Calculated properties

Within HSE06@PBE, LaYTa2O8 in #3 is found to have a theoretical largest spacing between adjacent energy levels near the Fermi level of 5.858 eV and a theoretical HOMO-LUMO gap of 5.858 eV.
An atomically thin sheet of 1T-HfS2 in #164 (thickness of 2 layers) was studied in rev-vdW-DF2, where its E_vac − E_CBM equals 5.32 eV.